First-principles data

Formula & Symmetry & System & Functional & Result \\
\hline
La3 Tl1(111) surface & Pm3̄m, #221 & - & r²SCAN & surface formation energy 0.77 J m⁻² \\
Cs2AgF6 & I4/mmm & - & r²SCAN & cell volume per atom 20.6 A^3/atom \\
Mn1 Nb3 P4 & P3̄m1, #164 & - & r²SCAN & maximum local moment m_max 3.30 μB; μ_0M 0.00 T; unsigned degree of spin polarisation at E_F 0.0 %; magnetic energy difference ΔE = E_other − E_FM (lowest-energy other order) -5 meV per magnetic atom \\
Gd1 Ir1 Si3 & I4mm, #107 & - & r²SCAN & maximum local moment m_max 7.04 μB; μ_0M 0.00 T; unsigned degree of spin polarisation at E_F 0.0 %; magnetic energy difference ΔE = E_other − E_FM (lowest-energy other order) -7 meV per magnetic atom \\
LiZnIn2P3 & I-4m2 & - & HSE & calculated direct gap E_g^dir 1.57 eV \\
Ba3GeO & Pnma & - & r²SCAN+rVV10 & cell volume per atom 30.5 A^3/atom \\
As2 Ca1 Pd2 & I4/mmm, #139 & - & r²SCAN+rVV10 & magnetic moment per atom 0.00 μB/atom \\
Al3 La2 Mg1 & R3̄m, #166 & - & r²SCAN & magnetic moment per atom 0.00 μB/atom \\
Fe5 Li2 S8 & P2, #3 & - & r²SCAN+rVV10 & crystallographic density D_x 3.09 g/cm3; crystal binding energy relative to isolated atoms 4.21 eV/atom \\
GeH4 & I4/mmm & - & r²SCAN+D4 & cell volume per atom 9.2 A^3/atom \\
F2 Li1 O2 P1 & Cmcm, #63 & - & HSE & calculated E_gap 7.84 eV \\
F8 Sn1 Ti1 & Cmmm, #65 & - & r²SCAN+rVV10 & cell volume per atom 12.2 A^3/atom \\
LaCuSb2 & P4/nmm & no spin & r²SCAN & shear modulus G 28 GPa; modulus of elasticity in tension 73 GPa \\
Li3PSe4 & I-42m & - & r²SCAN & high-frequency dielectric constant ε_∞ (r2SCAN) 4.65 \\
Ba2YPaO6 & Fm-3m & - & HSE & formation energy -3.46 eV/atom \\
Be1 H2 O2 & P3₁, #144 & - & r²SCAN & magnetic moment per atom 0.00 μB/atom \\